DFT results

At the transition-state theory on rev-vdW-DF2//r2SCAN+rVV10 level, the reaction MoO2(acac)2 → C10H13MoO6* + H* (by C-H scission, on the surface's metal atoms; MoO2(acac)2 = bis(acetylacetonato)dioxomolybdenum) on clean TiN(100) (10 Pa gas pressure, 1.78 nm² cell) (remark: this method missed its lab check on sticking probabilities; crowded by its periodic images; the adsorbed molecule has a nearly broken bond; with estimated vibrations) shows a k<sub>B</sub> T² d ln k/dT for the reaction from the adsorbed state at 250 °C of 1.09 eV and a lg(k/s⁻¹) for the reaction starting from the adsorbed state, 250 °C of 1.7.